{"compound": "CoNiSi", "space_group": "Pnma", "system": "(001) surface, 7.0 Å film", "method": "r2SCAN meta-GGA", "work function [eV]": 4.63}
{"compound": "TaWS4", "space_group": "#59", "system": "nanosheet, 1-layer", "method": "rVV10", "work function [eV]": 5.97}
{"compound": "Nb2WMoC4 (11-20) surface", "space_group": "#156", "system": "4.4 Å thick film", "method": "HSE06 hybrid DFT", "work function [eV]": 4.05}
{"compound": "Sc2NiAl (110) surface", "space_group": "#123", "system": "6.8 Å thick film", "method": "HSEsol", "work function [eV]": 3.91}